First-principles data

Task: estimate the r2SCAN meta-GGA result for V4CH3 (R-3m).
Answer: width of the energy range where the principal components of Re ε differ in sign 0.00 eV and mean interband ε″ (800–2500 nm) 55

Task: estimate the r2SCAN meta-GGA result for tetragonal Ag₆YSi₂ (P4/mmm).
Answer: width of the energy range where the principal components of Re ε differ in sign 0.00 eV and mean interband ε″ (800–2500 nm) 38

Q: What does r²SCAN+rVV10 give for monoclinic Pd₃Rb₂P₂ (C2)?
A: The width of the energy range where the principal components of Re ε differ in sign is 0.41 eV and the mean interband ε″ (800–2500 nm) is 12.

Task: estimate the r2SCAN meta-GGA result for tetragonal Nb₂TaO₆ (P4₂/mnm).
Answer: width of the energy range where the principal components of Re ε differ in sign 0.34 eV and mean interband ε″ (800–2500 nm) 7.1

Q: What does r2SCAN meta-GGA give for tetragonal Rh₃VMg₂ (P4/mmm)?
A: The width of the energy range where the principal components of Re ε differ in sign is 0.00 eV and the mean interband ε″ (800–2500 nm) is 45.

Task: estimate the r2SCAN meta-GGA result for zeta-V₄C₃.
Answer: width of the energy range where the principal components of Re ε differ in sign 0.00 eV and mean interband ε″ (800–2500 nm) 48

Q: What does r2SCAN meta-GGA give for TiNb3Mo (Cm)?
A: The width of the energy range where the principal components of Re ε differ in sign is 0.00 eV and the mean interband ε″ (800–2500 nm) is 64.

Q: What does r2SCAN meta-GGA give for rhombohedral Mg₉CaSr₂ (R3̄m)?
A: The width of the energy range where the principal components of Re ε differ in sign is 0.00 eV and the mean interband ε″ (800–2500 nm) is 38.

Q: What does r²SCAN+rVV10 give for In12Bi3Sb (P4/mmm)?
A: The width of the energy range where the principal components of Re ε differ in sign is 0.00 eV and the mean interband ε″ (800–2500 nm) is 73.

Task: estimate the r2SCAN meta-GGA result for YMgPt2P2 (P63/mmc).
Answer: width of the energy range where the principal components of Re ε differ in sign 0.00 eV and mean interband ε″ (800–2500 nm) 29

Q: What does r2SCAN meta-GGA give for NiZn2 (Pnma)?
A: The width of the energy range where the principal components of Re ε differ in sign is 0.00 eV and the mean interband ε″ (800–2500 nm) is 38.

Q: What does r2SCAN meta-GGA give for monoclinic Al₇Ag₄Ba₃ (C2/m)?
A: The width of the energy range where the principal components of Re ε differ in sign is 0.00 eV and the mean interband ε″ (800–2500 nm) is 37.